Computed values

rearranged form of amorphous HfO2 with F, after adsorbing 6.7 HF per nm², removal of one surface atom as H2O(g), 1.20 nm² cell | RPBE//r2SCAN+rVV10 (remark: not checked against measurements; a rebuilt layer, which a real surface needn't reach; an upper bound; one patch of a glass that a learned potential made) | lowest removal energy found among the sites, with any ligands supplied by the surface: 0.26 eV
initially clean InP(110) after adsorption of 1.4 F atoms per nm², removal of one surface atom as InF(g), 1.47 nm² cell | HSE06//r2SCAN+rVV10 (remark: not checked against measurements; an upper bound) | lowest removal energy found among the sites, with any ligands supplied by the surface: 2.42 eV
H/Ir(100) with 0.9 H atoms nm⁻² adsorbed on the originally clean surface, removal of one surface atom as Ir(g), 1.18 nm² cell | r2SCAN+rVV10 (remark: not checked against measurements; an upper bound) | lowest removal energy found among the sites, with any ligands supplied by the surface: 8.42 eV
4H-SiC(0001), with one OH on each top Si atom, removal of one surface atom as Si(g), 0.98 nm² cell | rev-vdW-DF2//r2SCAN+rVV10 (remark: not checked against measurements; an upper bound; on the hexagonally stacked one of this polytype's two terraces) | lowest removal energy found among the sites, with any ligands supplied by the surface: 11.40 eV
initially bare Ge(100), with buckled dimers (p(2×2)), after adsorbing 9.4 H per nm², removal of one surface atom as GeH2(g), 1.28 nm² cell | RPBE//r2SCAN+rVV10 (remark: not checked against measurements; a rebuilt layer, which a real surface needn't reach; an upper bound) | lowest removal energy found among the sites, with any ligands supplied by the surface: 2.72 eV
Si(111):H (one H atop each top-layer Si atom) at an added H coverage of 6.9 per nm², removal of one surface atom as SiH3(g), 1.15 nm² cell | HSE06//r2SCAN+rVV10 (remark: not checked against measurements; a rebuilt layer, which a real surface needn't reach; an upper bound) | lowest removal energy found among the sites, with any ligands supplied by the surface: 2.22 eV
H/Cu(110) with 16.7 H atoms nm⁻² adsorbed on the originally clean surface, removal of one surface atom as CuH(g), 0.72 nm² cell | RPBE//r2SCAN+rVV10 (remark: not checked against measurements; a rebuilt layer, which a real surface needn't reach; an upper bound) | lowest removal energy found among the sites, with any ligands supplied by the surface: 2.26 eV
F/Mo(100) with 10.1 F atoms nm⁻² adsorbed on the originally clean surface, removal of one surface atom as Mo(g), 0.79 nm² cell | rev-vdW-DF2//r2SCAN+rVV10 (remark: not checked against measurements; an upper bound; r2SCAN+rVV10's magnetism here may be an artefact) | lowest removal energy found among the sites, with any ligands supplied by the surface: 8.11 eV
MoS₂ monolayer with an H adatom density of 1.4 nm⁻², removal of one surface atom as H2S(g), 1.40 nm² cell | RPBE//r2SCAN+rVV10 (remark: not checked against measurements; an upper bound) | lowest removal energy found among the sites, with any ligands supplied by the surface: -1.12 eV
initially bare Al(111), after adsorbing 7.3 S per nm², removal of one surface atom as Al(g), 0.83 nm² cell | RPBE//r2SCAN+rVV10 (remark: not checked against measurements; a rebuilt layer, which a real surface needn't reach; an upper bound) | lowest removal energy found among the sites, with any ligands supplied by the surface: 3.30 eV
initially bare amorphous InGaZnO4, after replacing 3.4 O per nm² by 2 Cl each, removal of one surface atom as GaCl3(g), 1.16 nm² cell | RPBE//r2SCAN+rVV10 (remark: not checked against measurements; a rebuilt layer, which a real surface needn't reach; an upper bound; one patch of a glass that a learned potential made) | lowest removal energy found among the sites, with any ligands supplied by the surface: 1.29 eV
H/Si₀.₅Ge₀.₅(100)-(2×1) (one H per dimer atom) + 6.5 O(ads) per nm², removal of one surface atom as GeH(g), 1.23 nm² cell | RPBE//r2SCAN+rVV10 (remark: not checked against measurements; a rebuilt layer, which a real surface needn't reach; an upper bound; one random arrangement of the alloy) | lowest removal energy found among the sites, with any ligands supplied by the surface: 3.89 eV
originally adsorbate-free (101) facet of anatase TiO₂ after an uptake of 7.8 HBr per nm², removal of one surface atom as TiBr4(g), 1.16 nm² cell | rev-vdW-DF2//r2SCAN+rVV10 (remark: not checked against measurements; a rebuilt layer, which a real surface needn't reach; an upper bound) | lowest removal energy found among the sites, with any ligands supplied by the surface: 2.79 eV
pristine AlN(101̄0) after adsorption of 4.3 HBr/nm², removal of one surface atom as NH3(g), 0.93 nm² cell | HSE06//r2SCAN+rVV10 (remark: not checked against measurements; an upper bound) | lowest removal energy found among the sites, with any ligands supplied by the surface: 5.81 eV
Br-substituted, OH-terminated amorphous Al₂O₃ (rearranged, 5.4 OH nm⁻² replaced), removal of one surface atom as AlBr3(g), 1.11 nm² cell | HSE06//r2SCAN+rVV10 (remark: not checked against measurements; a rebuilt layer, which a real surface needn't reach; an upper bound; one patch of a glass that a learned potential made) | lowest removal energy found among the sites, with any ligands supplied by the surface: 4.14 eV
initially bare GaN(10-10), after replacing 2.0 N per nm² by 3 Cl each, removal of one surface atom as GaCl3(g), 0.99 nm² cell | rev-vdW-DF2//r2SCAN+rVV10 (remark: not checked against measurements; an upper bound) | lowest removal energy found among the sites, with any ligands supplied by the surface: 4.42 eV